Computed values

HSE06-D3(BJ)//r²SCAN+rVV10 gives the reaction NH2* + CF3C2H4SH → C3H4F3S* + NH3 on a-Si$_{3}$N$_{4}$ surface bearing 4.3 NH$_{2}$ groups and 4.3 NH groups per nm² (supercell area of 1.16 nm²) (remark: not checked against measurements; its edge-sharing tetrahedra may be unusually reactive; one patch of a glass that a learned potential made; the slab has a lower form) a reaction energy (from the separated reactants to the adsorbed products) of -1.00 eV, a reaction energy (from the separated reactants to the separated products) of -0.45 eV and a desorption energy of the gaseous product of 0.55 eV.
RPBE ΔSCF on r²SCAN+rVV10 geometries gives a C atom (bonded to 2 C and N) of intact adsorbed aniline on Mo(110), with half a layer of O in threefold hollows (2×1) (coverage 0.89 per nm²) (remark: its lab check passed, but had no case like this) a core-level C 1s binding energy (from the Fermi level, calibrated to one measured line) of 285.53 eV.
HSE06 on r²SCAN geometries gives an O atom (bonded to 1 In, 1 Ga and 1 Zn; 3.66 Å from the defect) at interstitial H (charge -1; as a hydroxyl; nearest metals Ga at 2.3 Å, Zn at 2.4 Å, In at 2.6 Å, Zn at 2.9 Å and In at 3.0 Å) in a-InGaZnO$_{4}$ (low density, 4.75 g/cc) (remark: such values missed their lab check; a learned potential made the glass; metals trap two of the electrons, and in HSE06 such forms are almost never as stable as charge +1) a quadrupole coupling C_Q of ¹⁷O of 3.24 MHz.
r²SCAN with HSE06 band edges gives Te at the C position (TeC) in 4H-SiC (substitutional 2a site bonded to 4 Si, mean bond length at the site 1.89 Å, chemical-potential limit that minimises the formation energy, μ_Te − μ_Te(elemental) = -0.21 eV, μ_C − μ_C(elemental) = -0.59 eV) (remark: a lower state may be missing; not converged with the cell's size; not checked against measurements) a formation energy with Fermi level at valence band top (charge +2) of 3.35 eV and a formation energy with Fermi level in mid gap of 6.49 eV.
rev-vdW-DF2 predicts that gaseous Ga(C2H6Se)Cl3 (C2H6Se has SMILES C[Se]C) (from the crystal with space group Pbcm, 4 formula units per primitive cell) has a dipole moment of 6.64 D, a lowest harmonic wavenumber of 33 cm-1, a mean Ga-Cl bond length of 2.168 Å and a mean Ga-Se bond length of 2.543 Å.
r²SCAN+rVV10//rev-vdW-DF2 gives the reaction CHNH2* → CNH2* + H* on Si-terminated NiSi2(111) (remark: not checked against measurements) a reaction energy (each species adsorbed separately) of 0.84 eV.
HSE06 hybrid DFT gives Mn on In's site in bixbyite In2O3 [Ia-3] (charge 0, spin 2, on the In site with 6 O at a mean 2.19 Å, about C2 symmetry) a net spin on all the In atoms of 0.03 electrons, a net spin on all the Mn atoms of 3.88 electrons and a net spin on all the O atoms of 0.09 electrons.
PBEsol + Landauer transport gives the Σ5 (210) twin boundary in B20 CoSi (remark: the same calculation in r2SCAN missed its lab check on pure metals' clean boundaries; sensitive to the cell, as the crystal has few channels; its magnetic state is unsure) a specific resistance of one spin channel alone (spin up) of 65.0 fΩ m² and a specific resistance of one spin channel alone (spin down) of 64.5 fΩ m².
r²SCAN + a Boltzmann size-effect model gives Mo$_{3}$B$_{2}$ [P4/mbm, No. 127] (monocrystalline with (100) top facet, current flow in the plane of that facet and normal to [001], zero surface specularity) (remark: not checked against measurements; its bulk resistivity comes from a calculation that missed its lab check) a thin-film resistivity at 295 K (5 nm thick) of 27.5 μΩ cm, a thin-film resistivity at 295 K (10 nm thick) of 23.1 μΩ cm and a thin-film resistivity at 295 K (20 nm thick) of 20.9 μΩ cm.
ωB97X-D3(BJ) predicts that an intermediate formed when WF$_{6}$ undergoes gas-phase ligand exchange with AlH(CH$_{3}$)$_{2}$ to yield WHF$_{5}$ and Al(CH$_{3}$)$_{2}$F (in the singlet state, with the new bonds and those yet to be cleaved) has an entropy at 298 K and 1 bar relative to the separated reactants of -158.2 J/(mol K), a W-Al distance (additional bond between the two reactants) of 3.03 Å, a W-Al Mayer bond order (additional bond between the two reactants) of 0.13 and a total Hirshfeld charge on the first reactant's atoms of -0.13 e.
transition-state theory on optB88-vdW//r²SCAN+rVV10 predicts that the reaction RuCp2 → C10H9Ru* + H* (by C-H scission, with the H going to the surface's N; RuCp2 = bis(cyclopentadienyl)ruthenium) at a full inhibitor layer of 3-hexyne (bound by hexyne → C6H9* + ½ H2; 2.8 per nm²), less one molecule per cell, on clean (100)-oriented TiN surface (surface cell area 1.78 nm², p = 10 Pa) (remark: not checked against measurements; the product can fall back, so it assumes a further step that takes 1 s; with estimated vibrations) has a log10 of the net rate per site in s⁻¹, ignoring competing reactions (150 °C) of -15.2, a log10 of the net rate per site in s⁻¹, ignoring competing reactions (250 °C) of -14.6 and a log10 of the net rate per site in s⁻¹, ignoring competing reactions (350 °C) of -14.2.
r²SCAN+rVV10 gives a free-standing (101) film of 6 cation layers cut from rutile (P42/mnm) TiO2 (2×1 cell, with 1 NH3 taken up on each face per 50 Å² cell) (remark: not checked against measurements) a surface stress along the cell's 9.17 Å edge (positive if tensile) of 0.31 N/m, a surface stress perpendicular to the cell's 9.17 Å edge (positive if tensile) of 0.02 N/m and a magnitude of the shear surface stress along the cell's 9.17 Å edge of 0.08 N/m.
r²SCAN+rVV10 predicts that the reaction [C4H9S]* + Ru(C6H6)(chd) → [C4H9S]Ru(C6H6)* + chd (Ru(C6H6)(chd) = (benzene)(1,3-cyclohexadiene)ruthenium) at a full inhibitor layer of butanethiol (bound by BuSH → C4H9S* + ½ H2; 5.7 per nm²) on clean (0001) surface of ruthenium (supercell area of 1.57 nm²) (remark: not checked against measurements; from a constrained structure, not a true saddle) has a transition-state energy (relative to the separated reactants) of 6.46 eV and an activation barrier (from the adsorbed state) of 7.01 eV.
r²SCAN+rVV10 gives the reaction In(CH3)3(g) + H* → In(CH3)2* + CH4(g) (exchange with a surface group; the molecule's C atom bonds to the surface group's H atom, and the rest of the molecule stays on the surface) at a surface N adatom on H-covered GaN(0001)-2×2 with N adatoms (1.05 nm² cell) a Bader charge of the reacting N atom at the transition state of -1.54 e, a Bader charge of the reacting H atom at the transition state of 0.36 e, a Bader charge of the reacting In atom at the transition state of 1.34 e and a Bader charge of the reacting C atom at the transition state of -0.41 e.
r2SCAN meta-GGA predicts that a complex of H in an interstitial position and F at the O position (H$_{i}$–F$_{O}$) in cubic Y$_{2}$O$_{3}$ (lowest-energy configuration for each charge state) (remark: the pair may not be bound; not checked against measurements) has a transition level above valence band (+2/0) of 2.33 eV, a pressure coefficient of the transition level's height above the valence band (+2/0) of -3 meV/GPa and a pressure coefficient of the transition level's depth below the conduction band (+2/0) of 30 meV/GPa.
optB88-vdW//rev-vdW-DF2 predicts that SiCl3CH3 adsorbed on Si-terminated Mo3Si(110) (remark: the same calculation in rev-vdW-DF2 missed its lab check) has an adsorption energy (negative if bound) of -0.58 eV and a formation energy (against CH4(g), SiH4(g), HCl(g) and H2(g)) of -3.04 eV.
r²SCAN+rVV10 predicts that an O atom (in C5H9O2; bonded to H and C; donating an H bond to O) of reacted acetylacetone (enol) (turned into C5H9O2 (with H from the slab, on Si)) on Si0.5Ge0.5(100)-(2×1), with one H on each dimer atom (coverage 0.82 per nm²) (remark: one random arrangement of the alloy; other products may be lower) has a bond length O-H of 0.97 Å, a bond length O-C of 1.36 Å, a hydrogen-bond length from H to its acceptor (donated to O) of 1.83 Å and a height above the adsorbate-free surface's top heavy atom of 3.4 Å.
DFT-LDA gives wurtzite-structure AlN alloyed with Sc at 25% cation-site occupancy, Sc atoms filling entire columns along c (unstressed, Al$_{36}$Sc$_{12}$N$_{48}$ simulation cell, collective (uniform) polarization switching through a layered hexagonal intermediate structure) a spontaneous polarization (half the charge switched along c) of 116.5 μC/cm².
RPBE at r²SCAN's lattice predicts that C at the O position (CO) in beta-Ga$_{2}$O$_{3}$ [C2/m, No. 12] (charge +4, at a 4-fold site of Ga and a 3-fold site of O, C1 symmetry, local vibrational mode: the highest of 3 found about its light atoms) (remark: its lab check passed, but had no case like this; further local modes may be missing) has a harmonic wavenumber (80-site cell, one k-point) of 1466 cm-1.
r²SCAN with semicore states predicts that a Zn atom (bonded to 4 O at 1.91 to 2.11 Å) in amorphous oxide with a metal composition of In:Ga:Zn = 3:1:1 (defect-free quenched configuration #4) (remark: such values missed their lab check; a learned potential made the glass; the sign means little, as η is near 1) has a quadrupole coupling C_Q of ⁶⁷Zn of 18.5 MHz.
ωB97M-V/SMD//B3LYP-D4 predicts that acid hydrolysis of the Si–C bond in the low-k organosilicate cluster model SiF$_{3}$-CH$_{3}$ by aqueous H$_{3}$O⁺ (4 additional explicit H₂O, etchant at 1 mol L⁻¹, associative reaction path) (remark: this method missed its lab check; probably too high, as the hydronium must stay beside the bond) has an electronic energy of the reactant complex relative to the separated reactants of -18.1 kJ/mol, an electronic energy of the first transition state relative to the separated reactants (Si-O forms and H transfer) of 25.3 kJ/mol, an electronic energy of the intermediate relative to the separated reactants (adduct) of -1.0 kJ/mol, an electronic energy of the second transition state relative to the separated reactants (Si-O forms, Si-C breaks and H transfer) of 112.4 kJ/mol and an electronic energy of the product complex relative to the separated reactants of -83.7 kJ/mol.
DD-RSH-CAM gives Ag at the W position (AgW) in 2H-WS$_{2}$ (remark: less sure for a partly filled d or f shell; a lower state may be missing) a transition level above valence band (-1/-2) of 1.19 eV and a transition level below conduction band (-1/-2) of 0.42 eV.
ωB97M-V//ωB97X-D3(BJ) gives gaseous MoO2(OMe)2 (name: dimethoxodioxomolybdenum) a change in the cation's energy on relaxing from the neutral's geometry of -0.71 eV and a change in the anion's energy on relaxing from the neutral's geometry of -1.27 eV.
r²SCAN on r²SCAN+rVV10 geometries predicts that a surface Si atom (bonded to H, 4 Ni and Si; 0.1 Å above the adsorbate-free surface's top heavy atom) beside reacted SiH4 (split into SiH3 (on Ni and Si) and H (on Si)) on bare NiSi(010), in the setting Pnma, whose b is the shortest axis (coverage 0.89 per nm²) (remark: the thin slab distorts; the surface is metastable, as it has a lower form; other products may be lower) has a Bader charge of Si (ground state) of 0.84 e and a Bader charge of Si (with the core hole, counting its charge) of -0.07 e.